{"compound": "a-InGaZnO (In:Ga:Zn = 2:3:1)", "system": "O atom (bonded to 2 In and 2 Ga; 3.00 Å from the defect) at interstitial H (charge -1; as H on metal; nearest metals In at 1.7 Å, In at 3.0 Å, Ga at 3.1 Å, Ga at 3.3 Å and Ga at 3.6 Å)", "method": "r²SCAN", "remark": "such values missed their lab check; a learned potential made the glass; usually not the lowest form at this charge", "oxygen-17 quadrupolar coupling C_Q [MHz]": -3.19, "EFG tensor asymmetry": 0.64}
{"compound": "wurtzite ZnO", "system": "complex of substitutional S on the O site and substitutional S on the O site, charge +1, spin 1/2, about Cs symmetry, nucleus: S with 4 Zn at 2.27 to 2.34 Å, part of the defect and with the most spin, mean of 2 alike", "method": "HSE", "remark": "this charge is never the stable one; the isotropic part lacks core polarization", "A_iso(³³S) [MHz]": 31.5, "uniaxial hyperfine constant (A∥ − a)/2 of sulfur-33 [MHz]": 38.4}
{"compound": "hydroxylated monoclinic HfO2(001), with 7.6 bridging OH per nm²", "system": "reaction O-H* + O-ZnEt* → (O)2Zn* + C2H6 (later ligand exchange; following O-H* + ZnEt2 → O-ZnEt* + C2H6; the grafted Zn is bonded to two O and one OH of the surface), 1.06 nm² cell", "method": "transition-state theory on rev-vdW-DF2//r2SCAN+rVV10", "remark": "r2SCAN+rVV10 missed its lab check on barriers", "log10 of the barrier-crossing rate constant (k in s⁻¹) at 100 °C": -8.3, "log10 of the barrier-crossing rate constant (k in s⁻¹) at 200 °C": -3.9, "log10 of the barrier-crossing rate constant (k in s⁻¹) at 300 °C": -1.0, "log10 of the barrier-crossing rate constant (k in s⁻¹) at 400 °C": 1.0}
{"compound": "amorphous In₂O₃ (a-In₂O₃)", "system": "H atom (neighbours In at 1.85 Å (which has 5 O), In at 2.02 Å (5 O); nearest O at 2.58 and 2.62 Å) at an O vacancy holding one H (charge +1; as H on metal; the missing O was bonded to 4 In; nearest metals In at 2.3 Å, In at 2.4 Å, In at 2.5 Å, In at 2.5 Å and In at 3.0 Å)", "method": "HSE06 on r2SCAN geometries", "remark": "such values missed their lab check, which had only other elements; a learned potential made the glass", "nuclear quadrupole coupling constant C_Q of ²H [MHz]": 0.064, "EFG tensor asymmetry": 0.11}
{"compound": "amorphous indium zinc oxide with an atomic In:Zn ratio of 1:3", "system": "O atom (bonded to 4 Zn; 2.54 Å from the defect) at an O vacancy with one H 3.7 Å away (charge -1; as H on metal; the missing O was bonded to 4 Zn; the metals nearest to the vacant site are Zn at 1.3 Å, Zn at 1.7 Å, Zn at 1.7 Å, Zn at 2.8 Å and In at 3.3 Å)", "method": "HSE06 on r2SCAN geometries", "remark": "such values missed their lab check; a learned potential made the glass; it may ionize in a larger cell; metals trap two of the electrons, and in HSE06 such forms are almost never as stable as charge +1; includes a lasting rearrangement of the glass", "oxygen-17 quadrupolar coupling C_Q [MHz]": -1.73}
{"compound": "Si2CN4", "space_group": "Aea2", "system": "Ru on C's site", "method": "DD-RSH-CAM", "remark": "a further charge may be stable; the carriers may be the host's own; a charge may not be stable", "upper limit of the stable charge-state range [e]": 2, "lowest charge state that is stable [e]": -4}
{"compound": "cubic Rh", "space_group": "Fm3̄m", "system": "Sb randomly substituted for Rh, concentration of 12.0 per 100 host sites", "method": "GGA-PBEsol", "closest Sb···Sb contact [angstrom]": 2.85, "shortest Sb–Rh distance [angstrom]": 2.55, "closest Rh···Rh contact [angstrom]": 2.58}
{"compound": "restructured variant of non-crystalline Si₃N₄ carrying both NH and F", "system": "one impact of a neutral 35 eV Ar atom, perpendicular incidence, target point 0.1 Å from the highest Si, line 0.69 Å from F lying 0.6 Å above the top and 0.10 Å from Si lying 0.8 Å below the top, substrate at 0 K, depth zero at the host's highest atom and negative above it", "method": "r2SCAN molecular dynamics", "remark": "the total energy wasn't well conserved; one trajectory, not a mean; a learned potential made the glass", "slab KE at t = 1 fs [eV]": 0.00, "slab KE at t = 6 fs [eV]": 0.00, "slab KE at t = 11 fs [eV]": 0.05, "slab KE at t = 16.5 fs [eV]": 2.77, "slab KE at t = 17.7 fs [eV]": 4.90, "slab KE at t = 23.9 fs [eV]": 17.56}
{"compound": "an adlayer of CO on Al-terminated D023-ZrAl3(110)", "system": "1.47 nm² cell", "method": "rev-vdW-DF2", "remark": "not checked against measurements", "average binding energy per adsorbate at 0.7 per nm², with negative meaning bound [eV]": -1.08, "average binding energy per adsorbate at 2.0 per nm², with negative meaning bound [eV]": -1.05, "average binding energy per adsorbate at 4.1 per nm², with negative meaning bound [eV]": -0.92, "average binding energy per adsorbate at 6.1 per nm², with negative meaning bound [eV]": -0.86, "average binding energy per adsorbate at 8.2 per nm², with negative meaning bound [eV]": -0.84, "average binding energy per adsorbate at 10.2 per nm², with negative meaning bound [eV]": -0.82}
{"compound": "amorphous In-Ga-Zn oxide (In:Ga:Zn = 2:1:2)", "system": "O atom (bonded to 2 Ga and 2 Zn; 3.90 Å from the defect) at an O vacancy (charge +2; the missing O was bonded to 2 In and 1 Zn; nearest metals In at 2.3 Å, Zn at 2.6 Å, Zn at 2.8 Å, In at 2.9 Å and Zn at 3.2 Å)", "method": "r²SCAN", "remark": "such values missed their lab check; a learned potential made the glass", "oxygen-17 quadrupolar coupling C_Q [MHz]": 1.72, "EFG tensor asymmetry": 0.32}
{"compound": "a-InGaZnO (In:Ga:Zn = 1:2:1)", "system": "Zn atom (bonded to 4 O at 1.95 to 2.07 Å), quenched structure 5, no defects", "method": "LAK on r2SCAN geometries", "remark": "such values missed their lab check; a learned potential made the glass", "⁶⁷Zn NQCC (C_Q) [MHz]": -21.0}
{"compound": "amorphous indium gallium oxide with an atomic In:Ga ratio of 2:1", "system": "O atom (bonded to 4 In; 3.28 Å from the defect) at an O vacancy with one H 4.3 Å away (charge -1; as H on metal; the missing O was bonded to 2 In and 1 Ga; the metals nearest to the vacant site are In at 1.8 Å, In at 2.0 Å, In at 2.2 Å, In at 2.3 Å and In at 3.8 Å)", "method": "HSE06 on r2SCAN geometries", "remark": "such values missed their lab check; a learned potential made the glass; it may ionize in a larger cell; metals trap two of the electrons, and in HSE06 such forms are almost never as stable as charge +1; the sign means little, as η is near 1", "oxygen-17 quadrupolar coupling C_Q [MHz]": 2.89}